BN (space group F-43m), La migration by the vacancy mechanism, path: the lowest for long-range travel, on B's site, paired with a vacancy of B, charge -3 by DFT-PBEsol (remark: not checked against measurements) -> lowest principal component of the activation elastic dipole tensor, transition state minus the orientation average of the ground state (positive if the crystal expands) -18.5 eV, intermediate principal component of the activation elastic dipole, saddle point minus orientation-averaged ground state (positive if it expands the crystal) 1.7 eV, ΔP_max, largest principal elastic dipole of the transition state after subtracting the orientation-averaged ground-state dipole (positive for dilatation of the crystal) 19.0 eV
rhombohedral lanthanum aluminum oxide (space group R-3c), K_i migration, path: the lowest for long-range travel, charge +1 by DFT-PBEsol (remark: rough, as the host's stress is far from linear; a rival form or path lies close; not checked against measurements) -> lowest principal component of the activation elastic dipole tensor, transition state minus the orientation average of the ground state (positive if the crystal expands) -6.7 eV, intermediate principal component of the activation elastic dipole, saddle point minus orientation-averaged ground state (positive if it expands the crystal) 3.9 eV, ΔP_max, largest principal elastic dipole of the transition state after subtracting the orientation-averaged ground-state dipole (positive for dilatation of the crystal) 19.6 eV
AlAs (aluminium arsenide), Br_i migration, path: the lowest for long-range travel, charge +1 by DFT-PBEsol (remark: not checked against measurements) -> lowest principal component of the activation elastic dipole tensor, transition state minus the orientation average of the ground state (positive if the crystal expands) -0.3 eV, intermediate principal component of the activation elastic dipole, saddle point minus orientation-averaged ground state (positive if it expands the crystal) 0.4 eV, ΔP_max, largest principal elastic dipole of the transition state after subtracting the orientation-averaged ground-state dipole (positive for dilatation of the crystal) 6.4 eV
cubic yttrium(III) oxide, S_i migration, path: the lowest for long-range travel, charge +2 by DFT-r2SCAN (remark: not checked against measurements) -> lowest principal component of the activation elastic dipole tensor, transition state minus the orientation average of the ground state (positive if the crystal expands) -11.6 eV, intermediate principal component of the activation elastic dipole, saddle point minus orientation-averaged ground state (positive if it expands the crystal) -2.1 eV, ΔP_max, largest principal elastic dipole of the transition state after subtracting the orientation-averaged ground-state dipole (positive for dilatation of the crystal) 10.3 eV
zircon-type ZrSiO4, Sb_i migration, path: the lowest for long-range travel along one line, charge +3 by DFT-HSE06 (remark: not checked against measurements) -> lowest principal component of the activation elastic dipole tensor, transition state minus the orientation average of the ground state (positive if the crystal expands) -5.2 eV, intermediate principal component of the activation elastic dipole, saddle point minus orientation-averaged ground state (positive if it expands the crystal) -5.0 eV, ΔP_max, largest principal elastic dipole of the transition state after subtracting the orientation-averaged ground-state dipole (positive for dilatation of the crystal) 1.8 eV